Calculated properties

* (H₃O)VF₆ in #2: r2SCAN+rVV10 closest O–H contact distance 0.99 Å, closest H–F contact distance 1.55 Å, closest V–F contact distance 1.74 Å
* Y₂RuZn₂ in #71, 99Ru Mössbauer resonance: r2SCAN Ru IS vs. Ru metal -0.18 mm/s, ruthenium nuclear quadrupole coupling e²Qq -0.97 mm/s, main component Vzz of the EFG tensor at Ru -12.5 ×10²¹ V/m², Ru quadrupolar asymmetry parameter ηQ 0.40
* YPdGa₅ in #123: r2SCAN L* 84, color coordinate a* -3, color parameter b* 1, C*ab 3
* La₆BiSb₂Se₃ in #12: r2SCAN+rVV10 closest La–Se contact distance 3.09 Å, closest La–Sb contact distance 3.20 Å, closest La–Bi contact distance 3.23 Å